Calculated properties

Hf₃Zn₃N [Fd3̄m, #227], Sr_Hf, sublattice concentration 1/12 / r2SCAN / a 12.06 angstrom / ⟨d_NN⟩ (dopant site, 2-fold coordination) 2.475 angstrom / relative change in volume per atom 3.026 %
Cd₂SnO₄ [Pbam, #55], Br_O (4-fold site), sublattice concentration 1/16 / r2SCAN / a 5.642 angstrom / b 10.43 angstrom / unit-cell edge length c 3.260 angstrom / ⟨d_NN⟩ (dopant site, 4-fold coordination) 2.746 angstrom / relative change in volume per atom 7.984 %
MgHf₂In₃ [P4/mmm, #123], Hg_In (next to 4 Hf, 4 In and 4 Mg), with 8.33% mercury / r2SCAN (remark: doubtful: differences from other cells or methods may come from unequal k-meshes, smearings or other settings) / a 3.118 angstrom / unit-cell edge length c 13.25 angstrom
Au13Cu3 [Amm2] / r2SCAN / a 7.732 angstrom / b 8.232 angstrom / unit-cell edge length c 8.326 angstrom
Sr₂CuNi₃Sb₄ [P4̄m2, #115] / r2SCAN / a 4.520 angstrom / unit-cell edge length c 10.27 angstrom
B2 VRu [Pm-3m], Rh substituting for V, 1 in 16 / r2SCAN / a 2.993 angstrom / ⟨d_NN⟩ (dopant site, 8-fold coordination) 2.746 angstrom / relative change in volume per atom 0.634 %
Co2AuSn [Pmmm], under +1% of biaxial strain in the (100) plane ({110} on the underlying tetragonal axes) / PBEsol / a 3.556 angstrom / b 3.957 angstrom / unit-cell edge length c 4.033 angstrom
Pd6AgBi [P4/mmm] / r2SCAN / a 5.645 angstrom / unit-cell edge length c 4.095 angstrom
Zn₂SiO₄ phase II, Mn_Zn, sublattice concentration 1/12 / HSE06 / a 7.050 angstrom / unit-cell edge length c 6.479 angstrom / ⟨d_NN⟩ (dopant site, 4-fold coordination) 2.044 angstrom / relative change in volume per atom 0.704 %
Sr₅Zn₆ [C2/m, #12], Ga_Zn (site 3 of 3), sublattice concentration 1/18 / r2SCAN / a 4.562 angstrom / b 31.79 angstrom / unit-cell edge length c 4.511 angstrom / ⟨d_NN⟩ (dopant site, 3-fold coordination) 2.570 angstrom / relative change in volume per atom 0.041 %
CrNi₇ [P6̄m2, #187], Ag_Ni (site 1 of 3), sublattice concentration 1/21 / PBEsol / a 4.956 angstrom / unit-cell edge length c 4.026 angstrom / ⟨d_NN⟩ (dopant site, 12-fold coordination) 2.529 angstrom / relative change in volume per atom 2.531 %
Sr₃Al₂Hf₃O₁₂ [R3, #146] / r2SCAN / a 9.169 angstrom / unit-cell edge length c 10.86 angstrom
Au₇Ag₅ [C2/m, #12] / r2SCAN / a 5.012 angstrom / b 8.731 angstrom / unit-cell edge length c 9.693 angstrom
ordered ZnS₀.₂₅Te₀.₇₅ [P3m1, #156], Ga_Zn (site 4 of 4), sublattice concentration 1/16 / r2SCAN / a 4.211 angstrom / unit-cell edge length c 13.83 angstrom / ⟨d_NN⟩ (dopant site, 4-fold coordination) 2.695 angstrom / relative change in volume per atom 1.034 %
Sc₃P₂ [Pnma, #62] / r2SCAN / a 6.945 angstrom / b 3.773 angstrom / unit-cell edge length c 14.43 angstrom / ρ_calc 3.459 g/cm3 / mean nearest-neighbour distance 2.611 angstrom / minimum distance between any two atoms 2.596 angstrom
PdAl₂ [Fm3̄m, #225], Ru_Pd, sublattice concentration 1/16 / r2SCAN / a 5.900 angstrom / ⟨d_NN⟩ (dopant site, 8-fold coordination) 2.509 angstrom / relative change in volume per atom -0.113 %